Simulation summary

With DD-r2SCANH with spin-orbit coupling, we obtain for In₃S₆Sc [R3] a difference between the lowest direct and fundamental band gaps (E_dir − Eg) in DD-r2SCANH of 0.12 eV.

Calculations on CoGeS [P2₁/c] with r2SCAN yield a volumetric mass density of 6.34 g/cc, an energy relative to the most stable decomposition products of 22 meV/atom and an energy of cohesion of 4.21 eV per atom.

With r2SCAN, we obtain for Mg₂SrZn₄ [Immm] a G of 14 GPa and an elastic modulus of 38 GPa.

Calculations on YAgSb2 [P4/nmm] with Eliashberg theory (on r2SCAN's linear response, with PBEsol's spin-orbit correction) yield a Sommerfeld coefficient γ (r2SCAN, SOC-corrected where applicable) of 3.70 mJ/(mol K²), a superconducting transition temperature from anisotropic Eliashberg theory in r2SCAN, including any correction for spin-orbit coupling of 0.1 K, an EPC constant λ of 0.33, an isotropic Eliashberg Tc (r2SCAN, SOC-corrected where applicable) of 0.0 K, a λ⟨ω²⟩ (r2SCAN, with any SOC correction) of 63 meV² and an electron-phonon-coupling-weighted log-average phonon energy of 12.0 meV.